According to r²SCAN, Na2Cu2PuS4 in C2/m has an electric field gradient V_zz at Na of 0.51 ×10²¹ V/m², a η_Q(Na) of 0.44, a size of the Na NMR quadrupolar coupling C_Q of 1.28 MHz, a highest ν_NQR(Na) of 0.663 MHz, an electric field gradient V_zz at Cu of 0.85 ×10²¹ V/m² and a η_Q(Cu) of 0.78.

According to r²SCAN+U shifted to the HSE06 gap, NaAg2NiCl6 (sodium silver nickel chloride) in No. 1 has a RI (long-wavelength limit) of 3.20, an electronic part of the relative permittivity (ε_el) of 10.2, an index of refraction at 589 nm of 1.81, a birefringence Δn at long wavelengths of 1.129, a birefringence value (Δn) at λ = 589 nm of 0.606 and an energy at which direct absorption first reaches 1 per micrometre of 0.72 eV.